[DFT (PBEsol)] single adsorbed W atom on W(110) surface-alloyed with Mn to 25% of the top layer (remark: the added element's arrangement is assumed): shortest interatomic distance to W at the top of the lowest hopping barrier = 2.37 Å, elevation above the unadsorbed surface's outermost atom at the activated state of the easiest hop = 1.86 Å, Bader charge in the transition state (TS) of the easiest hop = -0.15 e, adatom spin moment magnitude (Hirshfeld) at the lowest-barrier hopping saddle point = 0.04 μ_B